* LiTaO3 (space group Cmcm): rev-vdW-DF2 (remark: doubtful: it includes the strain energy of another functional's geometry) energy relative to the R3c phase 211.9 meV atom⁻¹
* LiNbO3 (space group Cmcm): DFT-PBE energy relative to the R3c phase 103.5 meV atom⁻¹
* tetragonal NaNbO3 (space group P4/mbm): SevenNet-0 (machine-learned potential) energy relative to the R3c phase 15.72 meV atom⁻¹
* BiScO3 (space group R3m): DFT-PBEsol (remark: doubtful: it includes the strain energy of another functional's geometry) energy relative to the R3c phase 46.22 meV atom⁻¹
* cubic AlBiO<sub>3</sub>: DFT-r2SCAN (remark: doubtful: it includes the strain energy of another functional's geometry) energy relative to the R3c phase 65.52 meV atom⁻¹
* RuTiO<sub>3</sub> (space group Cc): RPBE (remark: doubtful: it includes the strain energy of another functional's geometry) energy relative to the R3c phase -2.69 meV atom⁻¹
* SnZnO<sub>3</sub> (space group Pnma): SevenNet-l3i5 (machine-learned potential) energy relative to the R3c phase 40.21 meV atom⁻¹